vdW-DF-cx run on CrCo2In (I4/mmm) finished: DOS near E_F (about ±0.4 eV) = 1.260 states/eV per atom, spin polarisation near the Fermi level = 62.37 %, largest on-site spin moment = 1.846 Bohr magnetons
OFR2 run on Y2Hf2RuIr3 (I4mm, tetragonal) finished: DOS near E_F (about ±0.4 eV) = 0.469 states/eV per atom
rVV10 run on Rh5Pt (P4/mmm) finished: DOS near E_F (about ±0.4 eV) = 1.464 states/eV per atom
GGA-PBEsol run on Li2CuNi5 (I4/mmm, tetragonal) finished: DOS near E_F (about ±0.4 eV) = 1.250 states/eV per atom, spin polarisation near the Fermi level = -24.97 %, Voigt–Reuss–Hill shear modulus = 57.83 GPa, E_Hill = 152.9 GPa, maximum zone-centre phonon frequency ω_max of the modelled cell = 489.3 cm^-1, largest on-site spin moment = 0.302 Bohr magnetons
r²SCAN run on ZrTa3Si4Te4 (I4mm) finished: DOS near E_F (about ±0.4 eV) = 0.352 states/eV per atom
DFT-LDA run on Ta2NbRu6Pt3 (C2/m, monoclinic), at 8 GPa finished: DOS near E_F (about ±0.4 eV) = 0.720 states/eV per atom
GGA-PBEsol run on MnCdZnO3 (P-3m1, trigonal), on the lattice of MgCdZnO3 finished: DOS near E_F (about ±0.4 eV) = 0.257 states/eV per atom, spin polarisation near the Fermi level = 89.70 %, largest on-site spin moment = 4.199 Bohr magnetons
HSE run on CV2 (P-3m1, trigonal) finished: DOS near E_F (about ±0.4 eV) = 0.344 states/eV per atom
DFT-LDA run on TiZrGe (P4/nmm, tetragonal) finished: DOS near E_F (about ±0.4 eV) = 0.841 states/eV per atom
PBEsol+SOC run on TiVMoSnS8 (P2/m, monoclinic) finished: DOS near E_F (about ±0.4 eV) = 0.552 states/eV per atom, largest on-site spin moment = 1.091 Bohr magnetons, maximum absolute local orbital moment = 0.027 Bohr magnetons
r²SCAN run on SnSi13 (R3m, rhombohedral), on the lattice of GeSi13 finished: DOS near E_F (about ±0.4 eV) = 0.068 states/eV per atom
AM05 run on La3Ni2Au2 (C2/m) finished: DOS near E_F (about ±0.4 eV) = 0.741 states/eV per atom